Calculated properties

crystal, system, theory, remark, result
(2×1)-reconstructed Si0.5Ge0.5(001) surface terminated with hydrogen except at the reaction site, "band of the antisymmetric Ge-H stretch of GeH3 bonded to Si (4 modes per cell) at the reacting site after the step Ge2H6(g) → GeH3* + GeH3* (at the two atoms of one dimer (bare Si and bare Si)), cell area 2.5 nm²", PBEsol, the product may have lower forms, ⟨d⟩ of the stretching bonds 1.537 Å
β-Si3N4(0001) with 6.0 NH2 and 6.0 NH per nm², "band of the C-H stretch of CH bonded to two C and Ru (5 modes per cell) at the reacting site after the step N-H* + RuCp2 → N-Ru(C5H5)* + CpH, 1.5 nm² cell", r²SCAN+rVV10, the product may have lower forms, ⟨d⟩ of the stretching bonds 1.082 Å; Cartesian force constant of the bonded pair projected onto the bond axis 33.5 eV/Å²
OH-terminated amorphous Al2O3 (7.2 OH nm⁻²), "band of the O-H stretch of weakly hydrogen-bonded OH bonded to Al (one mode per cell) at the reacting site after the step O-H* + HfCl4 → O-HfCl3* + HCl, cell area 1.1 nm²", PBEsol, "one small patch, and a learned potential made the glass; other bonds also changed, which the equation doesn't show; the product may have lower forms", ⟨d⟩ of the stretching bonds 0.974 Å
α-cristobalite SiO2(101) with 4.9 single silanols per nm², "band of the symmetric Si-C stretch of CH3 bonded to Si (mixed with the symmetric Si-O stretch of O bonded to two Si; one mode per cell) at the reacting site before the step O-SiMe3* + SiCl4 → O-SiCl3* + SiMe3Cl (earlier: SiMe3(NMe2) binds at O-H and loses NMe2 as HNMe2), 1.6 nm² cell", r²SCAN+rVV10, -, ⟨d⟩ of the stretching bonds 1.860 Å; Cartesian force constant of the bonded pair projected onto the bond axis 15.3 eV/Å²
clean GaN(10-10), "band of the antisymmetric Ga-N stretch of N bonded to three Ga and Hf (mixed with the symmetric Hf-N stretch of N bonded to three Ga and Hf; the highest in wavenumber of 3 such; one mode per cell) at the reacting site after the step Hf(NMe2)4 → Hf(NMe2)3* + NMe2*, cell area 1.0 nm²", PBEsol, the product may have lower forms, ⟨d⟩ of the stretching bonds 1.939 Å
"otherwise H-covered Si(001) (2 × 1), top layer Ge", "band of the symmetric Ge-Si stretch of Si bonded to two Ge (one mode per cell) at the reacting site after the step SiH2* → Si* + H2(g) (bridging the two atoms of one dimer (Ge and Ge)), cell area 2.4 nm²", PBEsol, the product may have lower forms, ⟨d⟩ of the stretching bonds 2.342 Å
pristine Ir(111) slab, "band of the Ir-H stretch of IrH bonded to 9 Ir and Si (one mode per cell) at the reacting site before the step SiH2Cl* → SiH2* + Cl* (earlier: SiH2Cl2 dissociates at its bond to Cl), cell area 1.0 nm²", PBEsol, "one H had left the Si atom beforehand, which the equation doesn't show", ⟨d⟩ of the stretching bonds 1.610 Å
OH-terminated amorphous InGaZnO4 (6.9 OH nm⁻²), "band of the antisymmetric Ga-C stretch of CH3 bonded to Ga (one mode per cell) at the reacting site before the step O-GaMe2* + H2O → O-GaMe(OH)* + CH4 (earlier: GaMe3 binds at O-H and loses Me as CH4), cell area 1.2 nm²", r²SCAN+rVV10, "one small patch, and a learned potential made the glass", ⟨d⟩ of the stretching bonds 1.955 Å; Cartesian force constant of the bonded pair projected onto the bond axis 12.3 eV/Å²
pristine Mo(110) slab, "band of the Mo-C stretch of CH3 bonded to Mo and Si (mixed with the skeletal bend at Si bonded to three C and three Mo; symmetric Mo-Si stretch of Si bonded to three C and three Mo; one mode per cell) at the reacting site before the step Cl* + SiMe3* → SiMe3Cl (earlier: SiMe3Cl dissociates at its bond to Cl), cell area 1.1 nm²", r²SCAN+rVV10, -, ⟨d⟩ of the stretching bonds 2.625 Å; Cartesian force constant of the bonded pair projected onto the bond axis 1.4 eV/Å²; fraction of the band's vibrational character from the assigned motion 36 %
"hydroxylated monoclinic ZrO2(001), with 7.5 bridging OH per nm²", "band of the O-H stretch of hydrogen-bonded OH bonded to two Zr (2 modes per cell) at the reacting site before the step O-H* + HfCl4 → O-HfCl3* + HCl, 1.1 nm² cell", rev-vdW-DF2, -, ⟨d⟩ of the stretching bonds 0.988 Å
"In2O3(111) (bixbyite, hydroxylated, 3.4 bridging OH/nm²)", "band of the O-H stretch of hydrogen-bonded OH bonded to three In (one mode per cell) at the reacting site after the step O-H* + HfCl4 → O-HfCl3* + HCl, cell area 1.8 nm²", PBEsol, the product may have lower forms, ⟨d⟩ of the stretching bonds 0.994 Å
"hydroxylated monoclinic HfO2(-111), with 2.3 terminal OH and 2.3 bridging OH per nm²", "band of the Hf-O stretch of O bonded to three Hf and Si (one mode per cell) at the reacting site after the step O-H* + SiCl4 → O-SiCl3* + HCl, 1.3 nm² cell", r²SCAN+rVV10, the product may have lower forms, ⟨d⟩ of the stretching bonds 2.312 Å; Cartesian force constant of the bonded pair projected onto the bond axis 0.0 eV/Å²
p(2×2) asymmetric-dimer phase of bare Ge(100), "band of the antisymmetric C-H stretch of CH3 bonded to N (2 modes per cell) at the reacting site after the step SiMe3(NMe2) → SiMe3* + NMe2*, cell area 1.3 nm²", r²SCAN+rVV10, the product may have lower forms, ⟨d⟩ of the stretching bonds 1.094 Å; Cartesian force constant of the bonded pair projected onto the bond axis 29.1 eV/Å²
"hydroxylated MgO(111), with 13.1 bridging OH per nm²", "band of the antisymmetric C-H stretch of CH3 bonded to N (3 modes per cell) at the reacting site after the step O-H* + Hf(NMe2)4 → O-Hf(NMe2)3* + HNMe2, 0.9 nm² cell", rev-vdW-DF2, the product may have lower forms, ⟨d⟩ of the stretching bonds 1.103 Å
pristine Ru(0001) slab, "band of the symmetric N-H stretch of NH2 bonded to two Ru (one mode per cell) at the reacting site before the step NH2* → NH* + H* (earlier: NH2 is adsorbed alone), cell area 1.0 nm²", PBEsol, -, ⟨d⟩ of the stretching bonds 1.027 Å
pristine Rh(111) slab, "band of the C-C stretch of CH bonded to two C and Rh (mixed with the skeletal bend at Rh bonded to two C and 9 Rh; the 2nd highest in wavenumber of 3 such; one mode per cell) at the reacting site after the step RuCp2 → Ru(C5H5)* + C5H5*, cell area 1.0 nm²", rev-vdW-DF2, the product may have lower forms, ⟨d⟩ of the stretching bonds 1.473 Å